DFT results

When Ge replacing Al (12-fold site) in Mn2CoAl3 (P4/mmm) (substitution level 1/12) is calculated with r²SCAN, the substitution energy is 0.6 eV.

When a neutral native W interstitial in ZrWN2 (P-6m2) (32-site supercell, all Δμ = 0 relative to the elemental phases) is calculated with r²SCAN+SOC (remark: doubtful: it includes the strain energy of another functional's geometry), the defect formation energy is 3.8 eV.

When ordered Mg2In2.5Ga0.5 (110) (P4/mmm) (9.1 Å thick film) is calculated with LDA, the density of states within about 0.2 eV of the Fermi level is 0.443 states/eV per atom.

When Hf substituting for Nb in TiNbSn4 (I4/mcm) (1 in 4) is calculated with TM, the density of states within about 0.4 eV of the Fermi level is 0.716 states/eV per atom.

When Zr replacing vanadium (next to 8 V) in V7Co (Im-3m) (substitution level 1/28) is calculated with r²SCAN, the lattice constant a is 5.915 Å, the mean distance from the doped site to its 8 nearest neighbours is 2.643 Å and the change in volume per atom is 1.979 %.

We ran MACE-MPA-0 (machine-learned potential) on NiAl5 (P4/mmm) and found that its shear modulus (Hill average) is 33.62 GPa, its Young's modulus (Hill average) is 90.74 GPa, its elastic constant C11 is 146.0 GPa, its elastic constant C12 is 86.83 GPa, its elastic constant C13 is 77.14 GPa and its elastic constant C33 is 132.9 GPa.

When a neutral W-on-Nb antisite in TaNb2W4Mo (Pmmm) (simulation box of 32 atoms) is calculated with HSE06, the density of states within about 0.4 eV of the Fermi level is 0.403 states/eV per atom.

We ran LDA on Te replacing Sn (3-fold site) in Sn3O4 (P21/c) (substitution level 1/12) (remark: doubtful: it includes the strain energy of another functional's geometry) and found that its substitution energy is 2.8 eV.

We ran r²SCAN on the (001) surface of Mg6Ga5Al (Immm) (6.4 Å film) and found that its work function is 3.7 eV.

When the (100) surface of HfIrGe (Pnma) (6.5 Å film) is calculated with HSEsol (remark: doubtful: it includes the strain energy of another functional's geometry), the surface energy is 2.2 J/m².

When the (101) surface of NbRh (P4/mmm) (6.8 Å film) is calculated with r²SCAN+D3(BJ), the density of states within about 0.2 eV of the Fermi level is 1.116 states/eV per atom.

We ran PBEsol on Zr substituting for Pd (site 3 of 3) in vysotskite (PdS) (P42/m) (1 in 16) and found that its computed gap between filled and empty levels is 0.000 eV.

When Ti2CrZn (P4/mmm) is calculated with r²SCAN, the lattice constant a is 3.085 Å, the lattice constant c is 6.141 Å, the density is 6.053 g/cm³, the mean distance to the nearest neighbour is 2.631 Å and the shortest distance between two atoms is 2.592 Å.

When Ba2BiNbO6 (C2/m) is calculated with MACE-MPA-0 (machine-learned potential) (remark: without LO-TO splitting), the top optical phonon is 704 cm⁻¹.

When CaY5Se6 (C2/m) is calculated with PET-OMat-S (machine-learned potential), the energy of formation is -1.8 eV per atom.

We ran HSE06 on NbW3Mo2C3 (P3m1) and found that its density of states within about 0.4 eV of the Fermi level is 0.356 states/eV per atom.

We ran r²SCAN+SOC on the (100) surface of LaAu2GaSn (P4/nmm) (4.5 Å film) and found that its surface energy is 1.0 J/m².

We ran r²SCAN on Zn replacing Cu in Ba3Cu2Fe2O5Se2 (Fmmm) (substitution level 1/4) (remark: not the ground state) and found that its density of states within about 0.4 eV of the Fermi level is 0.176 states/eV per atom, its spin polarisation near the Fermi level is -77.05 %, its net spin moment of the cell is 18.86 μB and its largest spin moment on one atom is 3.784 μB.

We ran BEEF-vdW on Y3ScIr4 (P4/mmm) and found that its density of states within about 0.4 eV of the Fermi level is 0.409 states/eV per atom.

We ran M08-HX on Na5AgAs2S8 (Pm) and found that its onset of strong absorption (10 per μm) is 5.519 eV, its reflectance at 589 nm is 8.790 %, its refractive index at 589 nm is 1.843, its refractive index at 193 nm is 2.108 and its extinction coefficient at 193 nm is 0.430.

When SrPt2In3 (110) (Cmcm) (13.5 Å thick film) is calculated with r²SCAN, the density of states within about 0.2 eV of the Fermi level is 0.471 states/eV per atom.

When ordered K0.8Na0.2At (11-20) (R-3m) (5.0 Å thick film) is calculated with HSE06, the computed band gap is 3.9 eV.

When a neutral native F interstitial in PbReF6 (R-3) (simulation box of 32 atoms) is calculated with r²SCAN+rVV10, the computed widest gap near the Fermi level is 2.053 eV and the computed gap between filled and empty levels is 0.000 eV.

When neutral H in an interstitial position in Ba2Pd6BAs (C2/m) (30-site supercell, all Δμ = 0 relative to the elemental phases) is calculated with PBEsol, the defect formation energy is -0.2 eV.